r2SCAN run on a-InGaZnO4 model prepared by cooling at 270 K/ps, O atom (bonded to 3 In and 1 Zn; 2.78 Å from the defect) at an O vacancy (charge 0; the missing O was bonded to 2 In and 2 Zn; nearest metals In at 1.4 Å, Zn at 2.0 Å, Zn at 2.0 Å, Zn at 3.3 Å and Ga at 3.3 Å) (remark: not checked against measurements; a learned potential made the glass; the structure isn't a minimum in HSE06; includes a lasting rearrangement of the glass; with the core hole its sign may differ) finished: initial-state O 1s core-level binding energy shift relative to the O average in the defect-free film = 0.25 eV, initial-state O 1s core-level binding energy shift relative to the same atom in the defect-free structure = -0.05 eV